Computed values

| crystal | system | theory | remark | Nα − Nβ at R = 1 Å | Nα − Nβ at R = 1.2 Å | Nα − Nβ at R = 1.4 Å | Nα − Nβ at R = 1.6 Å |
|---|---|---|---|---|---|---|---|
| neutral Mn atom interacting with a neutral Sn atom in vacuum | lowest electronic state found, spin-unrestricted | scalar-relativistic PBE0 | unlike r2SCAN's | 3 | 1 | 5 | 3 |